| formula | symmetry | theory | total magnetic moment per atom [μB/atom] |
|---|---|---|---|
| MgFe3CuAs4 | P-43m | r²SCAN | 0.00 |
| CoMn2S3 | No. 122 | r2SCAN+U+rVV10 | 0.33 |